Relaxed structures from a DFT study of a Ga vacancy near the interface of pseudomorphic Al0.25Ga0.75N on GaN(0001)

They can include metastable forms and reference structures, such as a clean host or a free molecule. Learned potentials proposed many of the starting structures, and made any amorphous part.

A periodic cell (Al40Ga279N320, charge -2, net moment 1 μB), relaxed in HSE06:
639
Lattice="12.7344 11.0283 0 -12.7344 11.0283 0 0 0 25.7721" pbc="T T T"
N -0.001 1.841 0.703
N -4.779 4.595 0.711
N -1.591 4.595 0.708
N 1.589 4.595 0.706
N 4.777 4.595 0.706
N -6.368 7.352 0.664
N -3.185 7.355 0.711
N -0.002 7.353 0.666
N 3.183 7.356 0.71
N 6.366 7.353 0.666
N -11.142 10.108 0.702
N -7.962 10.108 0.703
N -4.774 10.108 0.709
N -1.595 10.109 0.712
N 1.593 10.109 0.713
N 4.772 10.109 0.713
N 7.959 10.108 0.71
N 11.139 10.108 0.705
N -9.552 12.866 0.658
N -6.368 12.869 0.706
N -3.184 12.867 0.666
N -0.001 12.869 0.713
N 3.182 12.867 0.668
N 6.366 12.869 0.712
N 9.549 12.867 0.664
N -4.778 15.622 0.709
N -1.591 15.622 0.711
N 1.589 15.622 0.71
N 4.776 15.622 0.711
N -3.185 18.382 0.709
N -0.001 18.379 0.662
N 3.183 18.382 0.706
Ga -3.184 3.671 1.334
Ga -0.001 3.675 1.344
Ga 3.183 3.67 1.33
Ga -4.782 6.436 1.337
Ga -1.588 6.436 1.336
Ga 1.586 6.436 1.334
Ga 4.779 6.435 1.335
Ga -9.552 9.191 1.343
Ga -6.369 9.185 1.333
Ga -0.002 9.185 1.338
Ga 6.367 9.184 1.337
Ga 9.55 9.19 1.346
Ga -11.138 11.95 1.328
Ga -7.965 11.95 1.33
Ga 11.138 11.95 1.331
Ga -4.773 11.95 1.335
Ga -1.598 11.951 1.338
Ga 1.595 11.951 1.339
Ga 4.77 11.951 1.338
Ga 7.963 11.95 1.336
Ga -6.369 14.704 1.346
Ga -3.185 14.699 1.337
Ga 3.182 14.7 1.338
Ga -4.781 17.464 1.337
Ga -1.588 17.464 1.335
Ga 1.586 17.465 1.333
Ga 4.779 17.465 1.335
Ga 0 20.213 1.33
Ga -3.186 9.191 1.35
Ga 3.183 9.19 1.351
Ga -0.001 14.705 1.351
Ga 6.366 14.705 1.351
N -3.185 3.674 3.289
N -0.002 3.676 3.293
N 3.183 3.675 3.283
N -4.778 6.434 3.292
N -1.591 6.435 3.291
N 1.589 6.436 3.288
N 4.776 6.435 3.29
N -9.551 9.189 3.29
N -6.367 9.187 3.286
N -3.185 9.19 3.301
N -0.001 9.189 3.293
N 3.182 9.191 3.301
N 6.366 9.188 3.293
N 9.548 9.189 3.295
N -11.142 11.948 3.28
N -7.961 11.948 3.282
N -4.774 11.948 3.289
N -1.595 11.949 3.294
N 1.592 11.949 3.294
N 4.772 11.949 3.294
N 7.959 11.948 3.291
N 11.139 11.948 3.285
N -6.368 14.704 3.295
N -3.185 14.702 3.292
N -0.001 14.705 3.301
N 3.182 14.703 3.293
N 6.366 14.705 3.301
N -4.779 17.462 3.292
N -1.592 17.462 3.289
N 1.589 17.462 3.287
N 4.777 17.462 3.289
N -0.001 20.215 3.283
Ga 0.002 1.835 3.928
Ga -4.775 4.596 3.934
Ga -1.593 4.595 3.93
Ga 1.593 4.595 3.926
Ga 4.773 4.594 3.93
Ga 3.183 7.35 3.933
Ga -6.369 7.353 3.936
Ga -3.185 7.351 3.934
Ga -0.001 7.351 3.936
Ga 6.366 7.351 3.937
Ga -11.144 10.109 3.926
Ga -7.96 10.11 3.927
Ga -4.78 10.11 3.933
Ga -1.593 10.11 3.935
Ga 1.59 10.11 3.935
Ga 4.776 10.11 3.934
Ga 7.958 10.109 3.933
Ga 11.143 10.108 3.926
Ga -9.552 12.865 3.929
Ga -6.37 12.865 3.931
Ga -3.187 12.866 3.938
Ga -0.002 12.867 3.935
Ga 3.183 12.868 3.938
Ga 6.367 12.866 3.934
Ga 9.551 12.866 3.933
Ga -4.778 15.622 3.935
Ga -1.595 15.625 3.935
Ga 1.591 15.627 3.935
Ga 4.774 15.626 3.935
Ga -3.185 18.379 3.933
Ga -0.001 18.381 3.933
Ga 3.182 18.381 3.93
N 0 1.836 5.877
N -4.775 4.595 5.888
N -1.594 4.596 5.882
N 1.591 4.598 5.873
N 4.775 4.596 5.879
N -6.368 7.352 5.887
N -3.184 7.352 5.888
N -0.001 7.353 5.888
N 3.183 7.352 5.886
N 6.365 7.352 5.888
N -11.144 10.107 5.87
N -7.958 10.108 5.871
N -4.777 10.109 5.885
N -1.593 10.11 5.888
N 1.59 10.11 5.889
N 4.775 10.11 5.888
N 7.957 10.109 5.886
N 11.139 10.107 5.873
N -9.55 12.866 5.872
N -6.368 12.866 5.879
N -3.186 12.865 5.889
N -0.002 12.866 5.889
N 3.183 12.867 5.891
N 6.367 12.866 5.888
N 9.549 12.867 5.883
N -4.779 15.622 5.887
N -1.595 15.623 5.887
N 1.591 15.625 5.888
N 4.775 15.624 5.888
N -3.186 18.378 5.885
N -0.002 18.377 5.88
N 3.182 18.378 5.879
Ga -3.181 3.675 6.529
Ga 0.003 3.676 6.517
Ga 3.182 3.673 6.526
Ga -4.778 6.434 6.529
Ga -1.593 6.431 6.528
Ga 1.592 6.429 6.528
Ga 4.774 6.428 6.53
Ga -9.552 9.192 6.527
Ga -6.374 9.193 6.53
Ga -3.188 9.191 6.529
Ga -0.002 9.19 6.529
Ga 3.183 9.188 6.528
Ga 6.367 9.189 6.529
Ga 9.553 9.189 6.527
Ga -11.136 11.941 6.528
Ga -7.962 11.945 6.527
Ga -4.783 11.948 6.532
Ga -1.595 11.948 6.529
Ga 1.59 11.948 6.529
Ga 4.775 11.948 6.529
Ga 7.96 11.946 6.528
Ga 11.144 11.942 6.517
Ga -6.374 14.7 6.533
Ga -3.188 14.704 6.53
Ga -0.002 14.707 6.53
Ga 3.182 14.708 6.53
Ga 6.367 14.706 6.529
Ga -4.777 17.459 6.53
Ga -1.591 17.463 6.53
Ga 1.591 17.467 6.532
Ga 4.771 17.465 6.531
Ga 0.001 20.22 6.525
N -3.18 3.674 8.482
N 0.003 3.68 8.465
N 3.178 3.686 8.457
N -4.774 6.431 8.482
N -1.591 6.432 8.481
N 1.591 6.437 8.479
N 4.774 6.433 8.48
N -9.543 9.188 8.459
N -6.366 9.187 8.478
N -3.184 9.19 8.484
N -0.001 9.192 8.482
N 3.183 9.192 8.483
N 6.365 9.191 8.481
N 9.546 9.187 8.48
N -11.135 11.941 8.462
N -7.956 11.938 8.458
N -4.779 11.946 8.48
N -1.593 11.948 8.482
N 1.591 11.949 8.482
N 4.775 11.949 8.482
N 7.96 11.947 8.481
N 11.14 11.94 8.462
N -6.374 14.7 8.484
N -3.188 14.702 8.481
N -0.001 14.705 8.484
N 3.183 14.706 8.482
N 6.369 14.704 8.484
N -4.779 17.458 8.481
N -1.595 17.458 8.479
N 1.591 17.466 8.481
N 4.774 17.461 8.48
N -0.013 20.215 8.456
Ga 0.027 1.82 9.073
Ga -4.77 4.594 9.123
Ga -1.582 4.59 9.122
Ga 1.6 4.588 9.119
Ga 4.759 4.585 9.135
Ga -3.184 7.35 9.121
Ga 3.184 7.348 9.121
Ga 6.364 7.349 9.12
Ga -6.371 7.354 9.121
Ga 0.002 7.35 9.12
Ga -7.97 10.114 9.124
Ga -4.784 10.11 9.123
Ga -1.593 10.11 9.122
Ga 1.59 10.111 9.121
Ga 4.777 10.11 9.121
Ga 7.96 10.108 9.122
Ga 11.152 10.104 9.118
Ga -6.388 12.856 9.137
Ga -3.192 12.864 9.121
Ga -0.002 12.868 9.122
Ga 3.183 12.87 9.119
Ga 6.37 12.865 9.121
Ga 9.562 12.86 9.119
Ga -4.785 15.618 9.124
Ga -1.598 15.625 9.123
Ga 1.591 15.634 9.124
Ga 4.774 15.629 9.123
Ga -3.185 18.376 9.121
Ga -0.001 18.395 9.131
Ga 3.18 18.398 9.136
Ga -11.144 10.108 9.172
Ga -9.552 12.863 9.171
N -0.226 1.964 10.98
N -11.165 9.953 11.018
N -9.429 12.957 11.016
N -4.767 4.593 11.078
N -1.593 4.607 11.078
N 1.601 4.614 11.073
N 4.784 4.636 11.082
N -6.361 7.348 11.072
N -3.182 7.35 11.077
N 0.002 7.357 11.073
N 3.184 7.362 11.077
N 6.37 7.366 11.072
N -7.955 10.107 11.072
N -4.776 10.104 11.078
N -1.589 10.11 11.078
N 1.589 10.115 11.077
N 4.777 10.115 11.077
N 7.956 10.111 11.077
N 11.132 10.094 11.071
N -6.344 12.854 11.083
N -3.178 12.858 11.072
N 0.002 12.862 11.077
N 3.184 12.867 11.072
N 6.367 12.862 11.076
N 9.544 12.862 11.073
N -4.777 15.621 11.078
N -1.605 15.608 11.077
N 1.593 15.621 11.078
N 4.781 15.615 11.078
N -0.03 18.343 11.074
N -3.193 18.368 11.076
N 3.203 18.355 11.082
Ga 3.187 3.633 11.709
Ga -3.173 3.669 11.716
Ga 0.03 3.712 11.731
Ga -4.777 6.435 11.714
Ga -1.589 6.44 11.717
Ga 1.598 6.436 11.717
Ga 4.781 6.443 11.718
Ga -9.597 9.23 11.689
Ga -6.385 9.195 11.713
Ga -3.188 9.191 11.704
Ga 0 9.189 11.715
Ga 3.183 9.194 11.704
Ga 6.369 9.192 11.716
Ga 9.553 9.179 11.704
Ga -4.778 11.945 11.716
Ga -1.594 11.949 11.715
Ga 7.959 11.945 11.716
Ga 11.123 11.902 11.743
Ga -8.025 11.963 11.703
Ga 1.594 11.952 11.715
Ga 4.773 11.951 11.715
Ga -6.387 14.692 11.695
Ga -3.194 14.693 11.714
Ga -0.002 14.708 11.702
Ga 3.183 14.708 11.713
Ga 6.372 14.703 11.704
Ga -1.598 17.45 11.716
Ga -4.785 17.457 11.714
Ga 1.589 17.48 11.704
Ga 4.777 17.462 11.715
Ga 0.033 20.226 11.706
N -3.184 3.642 13.678
N -0.004 3.687 13.662
N 3.186 3.656 13.684
N -4.805 6.45 13.677
N -1.563 6.455 13.678
N 1.561 6.456 13.68
N 4.806 6.461 13.681
N -9.551 9.185 13.652
N -6.368 9.154 13.678
N -3.184 9.191 13.654
N 0 9.158 13.678
N 3.183 9.195 13.654
N 6.366 9.16 13.678
N 9.546 9.187 13.655
N -7.987 11.965 13.681
N -4.742 11.962 13.68
N -1.621 11.964 13.678
N 1.622 11.966 13.677
N 4.744 11.966 13.677
N 7.985 11.965 13.678
N 11.099 11.959 13.684
N -6.369 14.705 13.652
N -3.187 14.665 13.678
N -0.002 14.703 13.653
N 3.183 14.669 13.676
N 6.368 14.703 13.654
N -4.81 17.478 13.678
N -1.57 17.47 13.681
N 1.559 17.476 13.674
N 4.808 17.474 13.68
N -0.012 20.171 13.678
N -11.125 11.976 13.899
Ga -11.148 10.152 14.244
Ga 0.028 1.821 14.281
Ga -4.775 4.594 14.29
Ga -1.587 4.593 14.294
Ga 1.599 4.585 14.294
Ga 4.77 4.591 14.285
Al -6.371 7.355 14.274
Ga -3.185 7.355 14.291
Al 0.001 7.352 14.278
Ga 3.183 7.354 14.291
Al 6.366 7.354 14.278
Ga -7.978 10.117 14.279
Ga -4.782 10.108 14.288
Ga -1.596 10.108 14.29
Ga 1.593 10.11 14.291
Ga 4.774 10.11 14.291
Ga 7.964 10.108 14.291
Ga 11.153 10.102 14.291
Al -9.585 12.852 14.258
Ga -6.382 12.862 14.28
Al -3.188 12.864 14.277
Ga -0.001 12.87 14.29
Al 3.183 12.869 14.277
Ga 6.367 12.869 14.292
Al 9.553 12.864 14.28
Ga -4.785 15.618 14.286
Ga -1.595 15.62 14.29
Ga 1.589 15.629 14.286
Ga 4.777 15.626 14.289
Ga -3.185 18.38 14.29
Al -0.002 18.385 14.27
Ga 3.179 18.396 14.279
N -6.366 7.351 16.174
N -0.001 7.356 16.176
N 6.368 7.358 16.176
N -4.745 10.091 16.25
N -9.518 12.889 16.196
N -6.358 12.904 16.249
N -3.18 12.865 16.175
N 0 12.901 16.25
N 3.182 12.866 16.174
N 9.541 12.868 16.177
N -4.805 15.607 16.249
N 1.561 15.603 16.248
N 4.806 15.602 16.25
N -0.006 18.371 16.174
N 3.186 18.407 16.248
N -0.035 1.894 16.278
N -4.808 4.578 16.25
N -1.568 4.587 16.254
N 1.56 4.583 16.257
N 4.812 4.589 16.251
N -3.186 7.39 16.25
N 3.183 7.392 16.252
N -11.115 10.062 16.264
N -7.989 10.091 16.251
N -1.623 10.092 16.25
N 1.621 10.094 16.25
N 4.744 10.094 16.251
N 7.987 10.093 16.252
N 11.107 10.091 16.254
N 6.364 12.901 16.251
N -1.563 15.602 16.251
N -3.186 18.415 16.251
Ga -3.183 3.668 16.849
Ga 3.189 3.67 16.849
Ga -4.785 6.439 16.847
Ga -1.587 6.441 16.85
Ga 1.584 6.436 16.849
Ga 4.783 6.439 16.847
Al -9.557 9.19 16.838
Ga -6.374 9.185 16.843
Al -3.187 9.192 16.845
Ga -0.001 9.183 16.849
Al 3.183 9.191 16.846
Ga 6.368 9.184 16.849
Al 9.553 9.191 16.845
Ga -11.135 11.951 16.761
Ga -7.965 11.955 16.844
Ga -4.771 11.952 16.844
Ga -1.6 11.952 16.849
Ga 1.598 11.953 16.849
Ga 4.767 11.953 16.85
Ga 7.965 11.952 16.85
Al -6.369 14.704 16.84
Ga -3.186 14.696 16.847
Al -0.001 14.705 16.844
Ga 3.182 14.698 16.847
Al 6.366 14.705 16.845
Ga -4.783 17.465 16.847
Ga -1.585 17.465 16.846
Ga 1.584 17.469 16.842
Ga 4.78 17.466 16.844
Ga 0.006 20.21 16.842
Al -0.005 3.678 16.851
Ga 11.135 11.954 16.851
N -0.002 3.687 18.749
N -9.546 9.186 18.741
N -3.183 9.192 18.74
N 3.183 9.194 18.741
N 9.546 9.189 18.741
N -6.367 14.706 18.739
N -0.001 14.704 18.74
N 6.366 14.704 18.741
N -3.185 3.64 18.811
N 3.184 3.648 18.815
N -4.808 6.452 18.809
N -1.561 6.456 18.811
N 1.558 6.458 18.811
N 4.808 6.457 18.81
N -6.365 9.151 18.808
N -0.001 9.155 18.81
N 6.365 9.155 18.811
N -11.111 11.968 18.78
N -7.985 11.964 18.813
N -4.741 11.966 18.808
N -1.624 11.967 18.81
N 1.624 11.967 18.81
N 4.741 11.967 18.81
N 7.988 11.967 18.811
N 11.102 11.964 18.816
N -3.185 14.666 18.809
N 3.183 14.666 18.808
N -4.81 17.48 18.809
N -1.562 17.478 18.809
N 1.558 17.479 18.807
N 4.808 17.478 18.808
N -0.007 20.177 18.811
Ga 0.008 1.841 19.386
Ga -4.782 4.592 19.409
Ga -1.586 4.593 19.41
Ga 1.585 4.594 19.408
Ga 4.781 4.593 19.407
Al -6.369 7.353 19.406
Ga -3.185 7.361 19.409
Al -0.001 7.354 19.409
Ga 3.183 7.361 19.409
Al 6.366 7.353 19.408
Ga -11.137 10.115 19.382
Ga -7.966 10.106 19.403
Ga -4.771 10.106 19.406
Ga -1.6 10.107 19.409
Ga 1.597 10.107 19.41
Ga 4.768 10.107 19.41
Ga 7.966 10.106 19.409
Ga 11.136 10.105 19.406
Al -9.557 12.864 19.387
Ga -6.369 12.874 19.405
Al -3.185 12.866 19.407
Ga -0.001 12.875 19.409
Al 3.182 12.868 19.409
Ga 6.366 12.875 19.41
Al 9.55 12.866 19.41
Ga -4.784 15.619 19.407
Ga -1.587 15.62 19.407
Ga 1.584 15.622 19.407
Ga 4.781 15.621 19.407
Ga -3.184 18.388 19.407
Al -0.001 18.382 19.405
Ga 3.183 18.39 19.404
N -6.368 7.352 21.299
N -0.001 7.354 21.301
N 6.367 7.354 21.3
N -9.552 12.867 21.289
N -3.184 12.867 21.3
N 3.182 12.866 21.301
N 9.547 12.868 21.302
N -0.001 18.378 21.299
N -0.001 1.877 21.36
N -4.81 4.577 21.37
N -1.563 4.579 21.372
N 1.559 4.58 21.371
N 4.809 4.579 21.37
N -3.185 7.391 21.37
N 3.183 7.392 21.37
N -11.111 10.091 21.357
N -7.991 10.09 21.367
N -4.743 10.091 21.369
N -1.625 10.092 21.37
N 1.623 10.092 21.371
N 4.742 10.092 21.371
N 7.99 10.091 21.371
N 11.108 10.09 21.369
N -6.366 12.905 21.369
N -0.001 12.904 21.37
N 6.365 12.904 21.371
N -4.808 15.606 21.369
N -1.56 15.604 21.369
N 1.558 15.603 21.369
N 4.806 15.604 21.369
N -3.185 18.418 21.369
N 3.183 18.416 21.368
Ga -3.185 3.668 21.97
Al -0.001 3.675 21.965
Ga 3.183 3.666 21.962
Ga -4.784 6.438 21.97
Ga -1.586 6.438 21.971
Ga 1.584 6.438 21.97
Ga 4.782 6.438 21.969
Al -9.554 9.192 21.962
Ga -6.369 9.183 21.967
Al -3.185 9.191 21.971
Ga -0.001 9.183 21.971
Al 3.183 9.191 21.973
Ga 6.366 9.182 21.971
Al 9.551 9.191 21.97
Ga -11.136 11.951 21.956
Ga -7.97 11.953 21.96
Ga -4.77 11.952 21.968
Ga -1.601 11.952 21.971
Ga 1.598 11.952 21.972
Ga 4.767 11.952 21.972
Ga 7.966 11.952 21.971
Ga 11.137 11.953 21.962
Al -6.368 14.705 21.97
Ga -3.185 14.696 21.969
Al -0.001 14.705 21.971
Ga 3.182 14.697 21.97
Al 6.366 14.705 21.972
Ga -4.783 17.466 21.969
Ga -1.585 17.466 21.968
Ga 1.583 17.466 21.967
Ga 4.781 17.467 21.968
Ga 0.002 20.212 21.96
N -3.186 3.637 23.928
N 3.183 3.637 23.923
N -0.002 3.677 23.861
N -4.81 6.453 23.928
N -1.559 6.455 23.929
N 1.556 6.455 23.928
N 4.809 6.454 23.928
N -9.552 9.19 23.859
N -6.367 9.15 23.926
N -3.184 9.191 23.866
N -0.001 9.152 23.93
N 3.182 9.192 23.867
N 6.365 9.151 23.929
N 9.549 9.19 23.865
N -11.109 11.967 23.919
N -7.994 11.968 23.921
N -4.741 11.967 23.927
N -1.627 11.968 23.929
N 1.625 11.968 23.93
N 4.74 11.968 23.93
N 7.991 11.967 23.929
N 11.107 11.968 23.923
N -6.367 14.705 23.864
N -3.184 14.665 23.928
N -0.001 14.704 23.866
N 3.183 14.665 23.929
N 6.366 14.705 23.867
N -4.811 17.482 23.928
N -1.559 17.481 23.927
N 1.556 17.48 23.926
N 4.809 17.481 23.927
N -0.001 20.178 23.922
Ga 0 1.843 24.522
Ga -4.781 4.593 24.53
Ga -1.588 4.593 24.527
Ga 1.587 4.592 24.524
Ga 4.778 4.592 24.526
Al -6.368 7.353 24.538
Ga -3.185 7.358 24.53
Al -0.001 7.353 24.54
Ga 3.183 7.358 24.53
Al 6.366 7.352 24.539
Ga -11.139 10.108 24.521
Ga -7.965 10.107 24.523
Ga -4.773 10.107 24.529
Ga -1.598 10.107 24.531
Ga 1.595 10.107 24.532
Ga 4.77 10.107 24.532
Ga 7.962 10.107 24.53
Ga 11.138 10.107 24.524
Al -9.552 12.866 24.531
Ga -6.369 12.871 24.525
Al -3.185 12.867 24.539
Ga -0.001 12.872 24.532
Al 3.182 12.867 24.541
Ga 6.366 12.872 24.531
Al 9.551 12.866 24.537
Ga -4.781 15.621 24.529
Ga -1.589 15.621 24.53
Ga 1.586 15.622 24.53
Ga 4.778 15.622 24.53
Ga -3.185 18.385 24.529
Al -0.001 18.381 24.535
Ga 3.182 18.387 24.525
